Computed values

Calculations on gaseous SiH2(tBu) (name: (tert-butyl)dihydridosilicon) with B2GP-PLYP-D3(BJ)//ωB97X-D3(BJ) (remark: not checked against measurements) yield a vertical ionization energy of 7.83 eV, an adiabatic ionization energy of 6.86 eV, a vertical electron affinity of 0.64 eV and an anion vertical detachment energy of 1.70 eV.

With CCSD(T)//ωB97X-D3(BJ), we obtain for gaseous SnS2 (name: tin disulfide) (remark: not checked against measurements) a vertical ionization energy of 9.64 eV, an adiabatic ionization energy of 9.62 eV, a vertical electron affinity of 1.02 eV, an adiabatic electron affinity of 2.27 eV and an anion vertical detachment energy of 2.90 eV.